Calculated properties

Q: What does BLYP+D3(BJ) give for triclinic CsLiCdO2 [P-1] (remark: doubtful: it includes the strain energy of another functional's geometry)?
A: The ΔE_f is -1.7 eV/atom.

Q: What does LDA give for monoclinic Tl5BiSe4 [C2/m] (remark: doubtful: it includes the strain energy of another functional's geometry)?
A: The ΔE_f is -0.3 eV/atom.